First-principles data

In-Ga-Zn oxide (amorphous, 2:2:1 metal atomic ratio), O atom (bonded to 3 In; 3.91 Å from the defect) at interstitial H (charge -1; as H on metal; nearest metals In at 1.9 Å, In at 2.0 Å, In at 2.2 Å, Zn at 2.9 Å and Ga at 3.2 Å) / LAK on r2SCAN geometries (remark: such values missed their lab check; a learned potential made the glass; usually not the lowest form at this charge) / quadrupole coupling C_Q of ¹⁷O: 3.94 MHz
Si(100)-(2×1) slab fully H-capped at the dimers, one H per dimer atom, etch step (*Si)2(*SiH)SiH + HF(g) + H2O(g) → (*Si)(*SiH)SiHF + *SiH + H2O(g) (HF breaking the Si-Si back bond, with H2O as the proton's relay), 1.18 nm² cell / r2SCAN+rVV10 / length of the new Si-F bond in the product: 1.61 Å / length of the new Si-H bond in the product: 1.48 Å
CH3CH(CH3)CH3 on Al-terminated RuAl(100) / rev-vdW-DF2 / C-C bond length within the adsorbate: 1.53 Å
gaseous InBr3 in the saturated vapor over solid InBr3, layered structure, space group C2/m, 2 formula units per primitive cell / r2SCAN+rVV10//rev-vdW-DF2 (remark: the same calculation in rev-vdW-DF2 missed its lab check on differences between like compounds; melting and decomposition are ignored; the volume may be wrong, to judge by measurements) / mole fraction (at the temperature where the vapor pressure is 1 Torr): 0.51
gaseous Co(C2Me2)(CO), name: (2-butyne)(carbonyl)cobalt / ωB97M-V//ωB97X-D3(BJ) (remark: not checked against measurements) / adiabatic ionization energy: 5.91 eV
pristine Mo(110), Cl atom (bonded to Si) of intact adsorbed Si(nPr)Cl3, coverage 0.89 per nm² / PBEsol ΔSCF on r2SCAN+rVV10 geometries (remark: its lab check passed, but had no case like this; at best metastable, as a reacted form is lower; the hole is probably overscreened in this small cell; a charge-transfer final state, so the main line may lie higher) / core-level Cl 2p3/2 binding energy (from the Fermi level, calibrated to one measured line): 200.63 eV
low-density non-crystalline InGaZnO4 (mass density 5.24 g/cm³), Zn atom (bonded to 3 O; to 4 O without the defect; 3.83 Å from the defect) at an O vacancy (charge 0; the missing O was bonded to 1 In and 2 Zn; nearest metals Zn at 1.6 Å, In at 1.8 Å, Zn at 2.1 Å, Zn at 3.8 Å and In at 4.0 Å) / r2SCAN (remark: not checked against measurements; a learned potential made the glass; with the core hole its sign may differ) / initial-state Zn 1s binding-energy shift (relative to its element's mean in the defect-free film): 0.49 eV / initial-state Zn 1s binding-energy shift (relative to the same atom without the defect): 0.49 eV
5-layer stack of WSe2 in AbA CaC BcB AbA BaB stacking, sites lettered from the bottom, anions in capitals / LDA (remark: not checked against measurements; the LDA lacks long-range dispersion) / interlayer binding energy (per interface): 12.69 meV/Å²
dissociation step *Ir(CH2CHCH2)(CO)3 → *Ir(CH2CHCH2)(CO)2 + *CO on the (111) facet of Ir / r2SCAN+rVV10//rev-vdW-DF2 (remark: this method puts whole depositions too far uphill; a bond is so stretched that an adsorbate may be little more than its pieces; a ligand is bound by another atom than usual) / reaction energy (each species adsorbed separately): -0.82 eV
hexagonal Re3N (No. 187), (11-20) top surface, current in that plane and perpendicular to [1-100], single crystal with fully diffuse surfaces / r2SCAN + a Boltzmann size-effect model (remark: not checked against measurements; its bulk resistivity comes from a calculation that missed its lab check) / square-wire resistivity at 295 K (5 nm wide): 16.5 μΩ cm / square-wire resistivity at 295 K (10 nm wide): 13.5 μΩ cm / square-wire resistivity at 295 K (20 nm wide): 12.1 μΩ cm
gas-phase oxidative addition Rh(EtCp) + H2 → RhH2(EtCp) / r2SCAN-D4//ωB97X-D3(BJ) (remark: the same calculation in ωB97M-V missed its lab check on activation energies; DFT didn't confirm the whole path) / transition-state enthalpy at 298 K (relative to the separated reactants, triplet path, step 2 of 2): -64.1 kJ/mol
ZB GaAs, Be_Ga center / DD-RSH-CAM / distance from the Be atom to its nearest neighbour, As (charge -1): 2.28 Å / displacement of the Be atom from the lattice site (charge -1): 0.06 Å
perovskite polymorph of BaSnO3, (001) film at -1% biaxial strain, space group I4/mcm / LDA (remark: not checked against measurements; functionals give different space groups) / strain energy relative to the stress-free cell: 12.3 meV per formula unit / mean in-plane stress (positive if tensile): -3.1 GPa
vapor-phase conversion of GaF3 and TiCl4 into GaClF2 and TiCl3F by exchange of ligands / ωB97M-V//ωB97X-D3(BJ) (remark: not checked against measurements) / reaction enthalpy at 298 K: -62.2 kJ/mol / Gibbs energy of reaction at 100 °C and 1 bar: -70.1 kJ/mol / Gibbs energy of reaction at 200 °C and 1 bar: -72.4 kJ/mol / Gibbs energy of reaction at 300 °C and 1 bar: -74.6 kJ/mol / Gibbs energy of reaction at 400 °C and 1 bar: -76.9 kJ/mol
isolated Y⁰–Pd⁰ atom pair, lowest electronic state found, positive if the Pd end is positive / scalar-relativistic r2SCAN / dipole moment (2.2 Å apart): -2.65 D
In-Ga-Zn oxide (amorphous, 4:1:1 metal atomic ratio), O atom (bonded to 3 In and 1 Ga; 2.48 Å from the defect) at an O vacancy holding two H (charge +2; as one H on metal and a hydroxyl; the missing O was bonded to 4 In; nearest metals In at 2.1 Å, In at 2.2 Å, In at 2.3 Å, In at 2.7 Å and In at 3.6 Å) / r2SCAN (remark: such values missed their lab check; a learned potential made the glass; includes a lasting rearrangement of the glass) / quadrupole coupling C_Q of ¹⁷O: -1.66 MHz / field-gradient asymmetry η: 0.68